* Mo deposition on an Mo(110) substrate by thermal ALD with sequential exposures to MoCl5 and then O2, doses: 10 Pa for 2 s then 100 Pa for 10 s, with 5 s purges: a mean-field microkinetic model on optB88-vdW//rev-vdW-DF2 (worse than guessing on published processes) (remark: this model missed its lab check; saturation is unsure, as dense layers rebuild the surface; no growth of Mo, with solid MoO2 favoured; that may be false, as this functional puts deposition too far uphill) net Mo growth per cycle at 100 °C 0.00 atoms/nm², net Mo growth per cycle at 200 °C 0.00 atoms/nm², net Mo growth per cycle at 300 °C 0.00 atoms/nm², net Mo growth per cycle at 400 °C 0.00 atoms/nm²
* thermal ALD of Mo3Si on Si-terminated Mo3Si(110) from MoH2Cp2, then SiCl4, then H2, doses: 10 Pa for 2 s then 100 Pa for 10 s then 100 Pa for 10 s, with 5 s purges: a mean-field microkinetic model on rev-vdW-DF2 (worse than guessing on published processes) (remark: this model missed its lab check; growth from the precursor alone may be false; the model has no sink for the precursor's carbon, so any that stays limits growth; no growth of Mo3Si, with solid SiC favoured; that may be false, as this functional puts deposition too far uphill; not yet steady) net Mo growth per cycle at 100 °C 0.00 atoms/nm², net Si growth per cycle at 100 °C 0.00 atoms/nm²
* thermal ALD of MoSi2 on Si-terminated tetragonal MoSi2(112) from Mo(C6H6)2, then SiH4, then H2, doses: 10 Pa for 2 s then 100 Pa for 10 s then 100 Pa for 10 s, with 5 s purges: a mean-field microkinetic model on r2SCAN+rVV10//rev-vdW-DF2 (worse than guessing on published processes) (remark: this model missed its lab check; the model has no sink for the precursor's carbon, so any that stays limits growth; saturation is unsure, as dense layers rebuild the surface; no growth of MoSi2, with solid SiC favoured; that may be false, as this functional puts deposition too far uphill; not yet steady; the lack of growth may be false, as a ligand can't leave in the model) net Mo growth per cycle at 300 °C 0.038 atoms/nm², net Si growth per cycle at 300 °C 0.076 atoms/nm²